Calculated properties

PBE+D3(BJ) predicts that a 2D form of β-PbO (1 monolayer) has a cleaving energy of 0.39 J/m^2. HSE06@PBE predicts that monoclinic CaMg2WO6 [P21/c, #14] has a theoretical band gap of 4.88 eV.